Task: estimate the HSE06 on r²SCAN geometries result for an O atom (bonded to 4 In; to 3 In without the defect; 2.47 Å from the defect) at an O vacancy holding two H (charge 0; as two H on metals; the missing O was bonded to 4 In; nearest metals In at 2.2 Å, In at 2.2 Å, In at 2.2 Å, In at 2.3 Å and In at 3.7 Å) in amorphous 4:1:1 indium-gallium-zinc oxide (remark: such values missed their lab check; a learned potential made the glass; includes a lasting rearrangement of the glass).
Answer: ¹⁷O C_Q 2.81 MHz

Task: estimate the HSE06 on r²SCAN geometries result for an O atom (neighbours Ga at 1.94 Å (which has 3 O), Ga at 1.94 Å (4 O), Zn at 2.17 Å (4 O), In at 2.27 Å (4 O); 2.7 Å from the defect) at an O vacancy holding one H (charge +1; as H on metal; the missing O was bonded to 1 In and 2 Ga; nearest metals Ga at 1.8 Å, Ga at 1.8 Å, In at 2.2 Å, Zn at 3.4 Å and In at 3.4 Å) in low-density a-InGaZnO4 (ρ = 5.53 g/cm³) (remark: such values missed their lab check; a learned potential made the glass).
Answer: ¹⁷O C_Q -3.21 MHz and EFG asymmetry parameter η 0.59

Q: What does HSE06 on r²SCAN geometries give for an O atom (bonded to 3 In and 1 Ga; 2.69 Å from the defect) at an O vacancy holding two H (charge +2; as one H on metal and a hydroxyl; the missing O was bonded to 1 In and 2 Ga; nearest metals Ga at 1.6 Å, In at 2.1 Å, Ga at 2.7 Å, Ga at 3.0 Å and In at 3.2 Å) in amorphous InGaO_x (In/Ga = 1/1) (remark: such values missed their lab check; a learned potential made the glass; the sign means little, as η is near 1)?
A: The ¹⁷O C_Q is 2.42 MHz.

Task: estimate the r2SCAN result for an O atom (bonded to 2 Ga and 2 Zn; 3.92 Å from the defect) at interstitial H (charge +1; as a hydroxyl; nearest metals Zn at 2.6 Å, Zn at 2.7 Å, Zn at 2.8 Å, Zn at 3.0 Å and Zn at 3.0 Å) in amorphous GaZnO_x (Ga/Zn = 1/5) (remark: such values missed their lab check; a learned potential made the glass; includes a lasting rearrangement of the glass; the sign means little, as η is near 1).
Answer: ¹⁷O C_Q 2.74 MHz and EFG asymmetry parameter η 0.96

Task: estimate the LAK on r²SCAN geometries result for an O atom (bonded to 3 In and 1 Zn; 2.97 Å from the defect) at interstitial H (charge +1; as a hydroxyl; nearest metals Zn at 2.5 Å, In at 2.5 Å, In at 2.7 Å, In at 2.7 Å and In at 2.8 Å) in amorphous InZnO_x (In/Zn = 1/2) (remark: such values missed their lab check; a learned potential made the glass).
Answer: ¹⁷O C_Q 2.42 MHz

Task: estimate the r2SCAN result for an O atom (bonded to 3 In and 1 Ga; 2.82 Å from the defect) at an O vacancy holding two H (charge 0; as two H on metals; the missing O was bonded to 3 In and 1 Zn; nearest metals Zn at 2.1 Å, In at 2.2 Å, In at 2.3 Å, In at 2.5 Å and Zn at 3.1 Å) in amorphous 4:2:3 indium-gallium-zinc oxide (remark: such values missed their lab check; a learned potential made the glass).
Answer: ¹⁷O C_Q -1.67 MHz and EFG asymmetry parameter η 0.68

Task: estimate the r²SCAN with semicore states result for an O atom (bonded to 2 In, 1 Ga and 1 Zn at 1.85 to 2.27 Å) in amorphous In-Ga-Zn oxide (In:Ga:Zn = 2:1:1) (defect-free, quenched sample 7) (remark: such values missed their lab check; a learned potential made the glass).
Answer: ¹⁷O C_Q 1.20 MHz

Q: What does HSE06 on r²SCAN geometries give for an O atom (bonded to 1 In and 3 Zn; 2.69 Å from the defect) at interstitial H (charge +1; as a hydroxyl; nearest metals Zn at 2.5 Å, Zn at 2.5 Å, Zn at 2.6 Å, Zn at 2.6 Å and Zn at 2.6 Å) in amorphous InZnO_x (In/Zn = 1/3) (remark: such values missed their lab check; a learned potential made the glass; includes a lasting rearrangement of the glass)?
A: The ¹⁷O C_Q is 3.15 MHz.

Task: estimate the r2SCAN result for an O atom (bonded to 3 Ga; 3.52 Å from the defect) at interstitial H (charge -1; as H on metal; nearest metals Ga at 1.5 Å, Ga at 2.7 Å, Ga at 2.9 Å, Ga at 3.1 Å and Ga at 3.4 Å) in a-Ga2O3 (remark: such values missed their lab check; a learned potential made the glass; usually not the lowest form at this charge).
Answer: ¹⁷O C_Q 5.08 MHz and EFG asymmetry parameter η 0.88

Task: estimate the HSE06 on r²SCAN geometries result for an O atom (bonded to 2 In and 2 Zn; to 1 In and 2 Zn without the defect; 2.97 Å from the defect) at an O vacancy holding two H (charge +2; as one H on metal and a hydroxyl; the missing O was bonded to 2 In and 1 Ga; nearest metals Ga at 1.7 Å, In at 2.1 Å, Zn at 3.2 Å, In at 3.3 Å and Zn at 3.4 Å) in amorphous 5:1:6 indium-gallium-zinc oxide (remark: such values missed their lab check; a learned potential made the glass).
Answer: ¹⁷O C_Q -3.96 MHz

Q: What does HSE06 on r²SCAN geometries give for an O atom (bonded to 1 In, 1 Ga and 1 Zn; to 1 In, 1 Ga and 2 Zn without the defect; 2.56 Å from the defect) at an O vacancy (charge 0; the missing O was bonded to 2 In, 1 Ga and 1 Zn; nearest metals In at 1.8 Å, In at 1.9 Å, Ga at 2.2 Å, Zn at 2.5 Å and Ga at 3.6 Å) in amorphous 1:3:2 indium-gallium-zinc oxide (remark: such values missed their lab check; a learned potential made the glass)?
A: The ¹⁷O C_Q is 3.53 MHz.

Q: What does HSE06 on r²SCAN geometries give for an O atom (bonded to 1 Ga and 2 Zn; 3.89 Å from the defect) at interstitial H (charge +1; as a hydroxyl; nearest metals Zn at 2.3 Å, Ga at 2.5 Å, Zn at 2.5 Å, In at 2.6 Å and Zn at 2.9 Å) in amorphous 1:1:4 indium-gallium-zinc oxide (remark: such values missed their lab check; a learned potential made the glass; includes a lasting rearrangement of the glass; the sign means little, as η is near 1)?
A: The ¹⁷O C_Q is -3.47 MHz.

Q: What does HSE06 on r²SCAN geometries give for an O atom (neighbours Ga at 1.85 Å (which has 4 O), Ga at 1.87 Å (4 O), Zn at 2.09 Å (3 O); 3.16 Å from the defect) at an O vacancy (charge 0; the missing O was bonded to 1 In, 1 Ga and 2 Zn; nearest metals Zn at 1.6 Å, Ga at 1.8 Å, Zn at 1.8 Å, In at 2.9 Å and Zn at 3.4 Å) in amorphous 2:1:2 indium-gallium-zinc oxide (remark: such values missed their lab check; a learned potential made the glass)?
A: The ¹⁷O C_Q is 5.45 MHz and the EFG asymmetry parameter η is 0.16.

Task: estimate the LAK on r²SCAN geometries result for an O atom (bonded to 1 In and 2 Ga; 3.22 Å from the defect) at interstitial H (charge +1; as a hydroxyl; nearest metals Ga at 2.4 Å, Ga at 2.5 Å, In at 2.6 Å, In at 2.9 Å and In at 3.1 Å) in amorphous InGaO_x (In/Ga = 1/2) (remark: such values missed their lab check; a learned potential made the glass).
Answer: ¹⁷O C_Q 3.90 MHz

Task: estimate the LAK on r²SCAN geometries result for an O atom (bonded to 1 In and 3 Ga; 3.56 Å from the defect) at interstitial H (charge -1; as a hydroxyl; nearest metals Ga at 2.4 Å, Ga at 2.7 Å, In at 2.7 Å, Ga at 2.9 Å and Ga at 3.6 Å) in amorphous InGaO_x (In/Ga = 1/5) (remark: such values missed their lab check; a learned potential made the glass; metals trap two of the electrons, and in HSE06 such forms are almost never as stable as charge +1; includes a lasting rearrangement of the glass).
Answer: ¹⁷O C_Q 1.66 MHz

Task: estimate the HSE06 on r²SCAN geometries result for an O atom (bonded to 4 In; 2.93 Å from the defect) at interstitial H (charge +1; as a hydroxyl; nearest metals In at 2.5 Å, In at 2.6 Å, In at 2.6 Å, In at 2.9 Å and In at 3.1 Å) in amorphous 10:1:1 indium-gallium-zinc oxide (remark: such values missed their lab check; a learned potential made the glass).
Answer: ¹⁷O C_Q 2.12 MHz